Simulation summary

HSE06+D3 gives beta-KrF2 (at p = 3 GPa) a calculated band gap of 4.92 eV.
BEEF-vdW gives ScNbRuIn (P4mm) (remark: without LO-TO splitting) a highest zone-center phonon of 233 cm-1.